DFT results

Task: estimate the DFT (LDA) result for rutile TiO2 with 1 Zn for Ti and 2 F for O in 8 formula units (lowest arrangement found, stress-free, space group C2/m, the ideal rutile cell's axes a ≤ b, single domain at 0 K and fixed strain) (remark: the same calculation in r2SCAN+rVV10 missed its lab check; undoped rutile TiO2 comes out much too soft).
Answer: minimum principal static relative permittivity 44.6, intermediate principal static dielectric constant 96.6 and largest principal zero-frequency dielectric constant 124

Task: estimate the DFT-PBEsol result for anatase-type TiO<sub>2</sub> with Ti-site co-doping by 1 La and 1 Sb per 8 formula units (most stable ordering identified (P1), optimized at zero stress, undistorted anatase axes labeled so that a ≤ b, single-domain state at 0 K and fixed strain) (remark: the same calculation in r2SCAN+rVV10 missed its lab check; the cell is polar, so this may be a frozen ferroelectric's response).
Answer: minimum principal static relative permittivity 19.9, intermediate principal static dielectric constant 27.1 and largest principal zero-frequency dielectric constant 72.9

Q: What does DFT-PBEsol give for Bi-doped anatase TiO<sub>2</sub> with 2 Bi substituting for Ti and 1 oxygen vacancy per 12 formula units (most stable ordering identified (P1), optimized at zero stress, undistorted anatase axes labeled so that a ≤ b, single-domain state at 0 K and fixed strain) (remark: the same calculation in r2SCAN+rVV10 missed its lab check; the anatase cell is partly reconstructed)?
A: The minimum principal static relative permittivity is 21.8, the intermediate principal static dielectric constant is 29.5 and the largest principal zero-frequency dielectric constant is 33.5.

Task: estimate the DFT (LDA) result for perovskite SrHfO3 with 2 Y for Hf and 1 O vacancy in 8 formula units (lowest arrangement found, stress-free, space group Pm, pseudocubic axes a ≤ b ≤ c, single domain at 0 K and fixed strain) (remark: the same calculation in r2SCAN+rVV10 missed its lab check).
Answer: minimum principal static relative permittivity 23.4, intermediate principal static dielectric constant 25.7 and largest principal zero-frequency dielectric constant 33.0

Q: What does r2SCAN+rVV10 with PBEsol's Born charges and ε∞ give for SrTiO<sub>3</sub> (perovskite, 8 f.u. cell, 4 Ca in place of Sr) (one quasi-random cell, (001) film at +1% biaxial strain, space group Pm, pseudocubic axes a ≤ b, single domain at 0 K and fixed strain) (remark: this method missed its lab check; the perovskite cell's tilts and polarity may come from its cation order; for one orientation of the dopants; the cell is polar, so this may be a frozen ferroelectric's response; omits the quantum motion that keeps real SrTiO3 non-polar)?
A: The minimum principal static relative permittivity is 35.1, the intermediate principal static dielectric constant is 96.6 and the largest principal zero-frequency dielectric constant is 199.

Q: What does DFT-PBEsol give for rutile TiO2 with 1 Zn for Ti and 1 O vacancy in 16 formula units (lowest arrangement found, stress-free, space group Cm, the ideal rutile cell's axes a ≤ b, single domain at 0 K and fixed strain) (remark: the same calculation in r2SCAN+rVV10 missed its lab check; the cell is polar, so this may be a frozen ferroelectric's response; undoped rutile TiO2 comes out much too soft)?
A: The minimum principal static relative permittivity is 128, the intermediate principal static dielectric constant is 152 and the largest principal zero-frequency dielectric constant is 365.

Task: estimate the DFT (LDA) result for rutile-phase TiO<sub>2</sub> containing 2 Y in place of Ti and 1 vacant O site per 8 formula units (lowest arrangement found, (110) film clamped to the lattice of SnO2, space group Imm2, the ideal rutile cell's axes a ≤ b, single domain at 0 K and fixed strain) (remark: the same calculation in r2SCAN+rVV10 missed its lab check; for one orientation of the dopants; undoped rutile TiO2 comes out much too soft).
Answer: minimum principal static relative permittivity 14.4, intermediate principal static dielectric constant 62.2 and largest principal zero-frequency dielectric constant 62.4

Q: What does DFT (LDA) give for an anatase cell of 8 TiO<sub>2</sub> units with 1 of its oxygen atoms replaced by sulfur (stress-free, space group Cm, the ideal anatase cell's axes a ≤ b, single domain at 0 K and fixed strain) (remark: the same calculation in r2SCAN+rVV10 missed its lab check; a very soft mode makes the permittivity uncertain along one axis; functionals give different space groups; the cell is polar, so this may be a frozen ferroelectric's response)?
A: The minimum principal static relative permittivity is 28.0, the intermediate principal static dielectric constant is 39.8 and the largest principal zero-frequency dielectric constant is 178.

Q: What does DFT-PBEsol give for Y-doped rutile TiO<sub>2</sub> with 4 Y replacing Ti and 2 O vacancies per 8 formula units (lowest-energy ordering found, stress-free lattice, symmetry P1, ideal rutile axes chosen so that a ≤ b, single domain, mechanically clamped response at 0 K) (remark: the same calculation in r2SCAN+rVV10 missed its lab check; the rutile cell is probably only metastable; undoped rutile TiO2 comes out much too soft)?
A: The minimum principal static relative permittivity is 12.3, the intermediate principal static dielectric constant is 19.3 and the largest principal zero-frequency dielectric constant is 20.2.

Task: estimate the r2SCAN+rVV10 with PBEsol's Born charges and ε∞ result for perovskite-structured LaAlO<sub>3</sub> ((001) film at +3% biaxial strain, space group Imma, pseudocubic axes a ≤ b, single domain at 0 K and fixed strain) (remark: not checked against measurements).
Answer: minimum principal static relative permittivity 23.6, intermediate principal static dielectric constant 31.4 and largest principal zero-frequency dielectric constant 41.1

Q: What does DFT-PBEsol give for rutile TiO<sub>2</sub>–SnO<sub>2</sub> with (001) superlattice ordering (7 and 1 cation planes in turn, stress-free, space group Pmna, the ideal rutile cell's axes a ≤ b, single domain at 0 K and fixed strain) (remark: the same calculation in r2SCAN+rVV10 missed its lab check; undoped rutile TiO2 comes out much too soft)?
A: The minimum principal static relative permittivity is 158, the intermediate principal static dielectric constant is 243 and the largest principal zero-frequency dielectric constant is 264.

Q: What does DFT-PBEsol give for rutile TiO<sub>2</sub>–SiO<sub>2</sub> with (100) superlattice ordering (alternating 3 and 1 cation planes, relaxed to zero stress, space group P2/m, ideal rutile axes, single-domain response at constant strain and 0 K) (remark: the same calculation in r2SCAN+rVV10 missed its lab check; undoped rutile TiO2 comes out much too soft)?
A: The minimum principal static relative permittivity is 35.4, the intermediate principal static dielectric constant is 69.7 and the largest principal zero-frequency dielectric constant is 245.

Task: estimate the r2SCAN+rVV10 with PBEsol's Born charges and ε∞ result for Ca-substituted Ruddlesden-Popper Sr<sub>3</sub>Ti<sub>2</sub>O<sub>7</sub> (2 Ca on Sr sites per 2 f.u.) (lowest arrangement found, stress-free, space group Cc, the ideal Ruddlesden-Popper cell's axes a ≤ b, single domain at 0 K and fixed strain) (remark: this method missed its lab check; the cell is polar, so this may be a frozen ferroelectric's response).
Answer: minimum principal static relative permittivity 28.6, intermediate principal static dielectric constant 84.0 and largest principal zero-frequency dielectric constant 89.8

Task: estimate the DFT (LDA) result for an anatase cell of 8 TiO<sub>2</sub> units with 1 of its titanium atoms replaced by tin (monodomain P-42m phase under +2% (001) epitaxial strain, ideal anatase axes chosen so that a ≤ b, 0 K, lattice vectors fixed) (remark: the same calculation in r2SCAN+rVV10 missed its lab check; functionals disagree on whether it's polar).
Answer: minimum principal static relative permittivity 23.4, intermediate principal static dielectric constant 111 and largest principal zero-frequency dielectric constant 111

Task: estimate the DFT-PBEsol result for the anatase modification of TiO<sub>2</sub> (monodomain C2/c phase under +1% (112) epitaxial strain, ideal anatase axes chosen so that a ≤ b, 0 K, lattice vectors fixed) (remark: the same calculation in r2SCAN+rVV10 missed its lab check).
Answer: minimum principal static relative permittivity 30.2, intermediate principal static dielectric constant 64.6 and largest principal zero-frequency dielectric constant 69.3

Q: What does DFT (LDA) give for rutile TiO<sub>2</sub>–ZrO<sub>2</sub> with (001) superlattice ordering (3 and 1 cation planes in turn, stress-free, space group Imma, the ideal rutile cell's axes a ≤ b, single domain at 0 K and fixed strain) (remark: the same calculation in r2SCAN+rVV10 missed its lab check; undoped rutile TiO2 comes out much too soft)?
A: The minimum principal static relative permittivity is 40.0, the intermediate principal static dielectric constant is 88.3 and the largest principal zero-frequency dielectric constant is 192.